r²SCAN + spin-orbit coupling predicts that C20H24CdCl2N8 in P-1 has a VB spin splitting of 0.00 meV, a linear-in-k valence-band spin-splitting parameter of 0.00 eV Å, a spin-orbit-induced spin splitting in the conduction band of 0.00 meV and a spin-splitting strength α in the conduction band of 0.00 eV Å. r²SCAN + spin-orbit coupling gives C5H7CdCl2NO2 in P212121 a VB spin splitting of 0.00 meV and a spin-orbit-induced spin splitting in the conduction band of 0.00 meV. r²SCAN + spin-orbit coupling predicts that CsTi2(PO3F)2(PO4)F2 in P2/c has a VB spin splitting of 0.00 meV, a linear-in-k valence-band spin-splitting parameter of 0.00 eV Å, a spin-orbit-induced spin splitting in the conduction band of 0.00 meV and a spin-splitting strength α in the conduction band of 0.00 eV Å. r²SCAN + spin-orbit coupling predicts that LiTiCoGe in F-43m has a VB spin splitting of 0.00 meV, a linear-in-k valence-band spin-splitting parameter of 0.06 eV Å and a spin-orbit-induced spin splitting in the conduction band of 0.00 meV. r²SCAN + spin-orbit coupling gives CdZnO2 in Pc a VB spin splitting of 1 meV and a spin-orbit-induced spin splitting in the conduction band of 0.00 meV. r²SCAN + spin-orbit coupling gives CuScW2O8 in P-1 a VB spin splitting of 0.00 meV, a linear-in-k valence-band spin-splitting parameter of 0.00 eV Å, a spin-orbit-induced spin splitting in the conduction band of 0.00 meV and a spin-splitting strength α in the conduction band of 0.00 eV Å. r²SCAN + spin-orbit coupling gives Ca5Bi3H in P63/mcm a VB spin splitting of 0.00 meV, a linear-in-k valence-band spin-splitting parameter of 0.00 eV Å, a spin-orbit-induced spin splitting in the conduction band of 0.00 meV and a spin-splitting strength α in the conduction band of 0.00 eV Å. r²SCAN + spin-orbit coupling predicts that WTe3O12 in P-1 has a VB spin splitting of 0.00 meV, a linear-in-k valence-band spin-splitting parameter of 0.00 eV Å, a spin-orbit-induced spin splitting in the conduction band of 0.00 meV and a spin-splitting strength α in the conduction band of 0.00 eV Å. r²SCAN + spin-orbit coupling predicts that C17H12N2O4 in P-1 has a VB spin splitting of 0.00 meV, a linear-in-k valence-band spin-splitting parameter of 0.00 eV Å, a spin-orbit-induced spin splitting in the conduction band of 0.00 meV and a spin-splitting strength α in the conduction band of 0.00 eV Å. r²SCAN + spin-orbit coupling predicts that Nb2Co2AlSb in I-42d has a VB spin splitting of 0.00 meV and a spin-orbit-induced spin splitting in the conduction band of 0.00 meV. r²SCAN + spin-orbit coupling gives CaYAuS3 in Cmcm a VB spin splitting of 0.00 meV, a linear-in-k valence-band spin-splitting parameter of 0.00 eV Å, a spin-orbit-induced spin splitting in the conduction band of 0.00 meV and a spin-splitting strength α in the conduction band of 0.00 eV Å. r²SCAN + spin-orbit coupling gives C9H15NO2 in P1 a VB spin splitting of 0.00 meV and a spin-orbit-induced spin splitting in the conduction band of 0.00 meV.